crystal, symmetry, system, theory, result, measured
Ni3Pt3Fe2, #99, -, PBE, N(E) within ~0.2 eV of EF 0.895 states/eV per atom; spin polarization near the Fermi level -58.34 %; max. atomic spin moment ms 3.036 μ_B, -
2H-carborundum, -, +1.5% biaxial strain in the (0001) plane, r2SCAN, calculated band gap 2.81 eV, "unstrained SiC (2H, P63mc): band gap 3.2 eV"
Al4C2Ge, #160, -, PBEsol, N(E) within ~0.2 eV of EF 0.263 states/eV per atom, -
MoZrN2, #187, +4.5% shear strain between [1-100] and [11-20], RPBE, N(E) within ~0.2 eV of EF 0.523 states/eV per atom, -